Calculated properties

DFT (PBEsol) run on Ga₃P₂Sb (P3m1) finished: density = 4.780 g/cm³, mean distance to the nearest neighbour = 2.396 Å, lattice constant a = 4.001 Å, lattice constant c = 9.846 Å, mean distance from the Ga site to its 4 nearest neighbours = 2.457 Å
B3LYP run on wurtzite AlN finished: computed band gap = 6.15 eV; vs experiment: band gap = 6.02 eV (298 K, direct)
PET-OMAD-S (machine-learned potential) run on Ta2Nb3N5 (R-3m) finished: volume = 10.5 Å³/atom
DFT (PBEsol) run on TiCrC₂ (R3̄m), -1.6% biaxial strain in the (11-20) plane finished: volume = 8.7 Å³/atom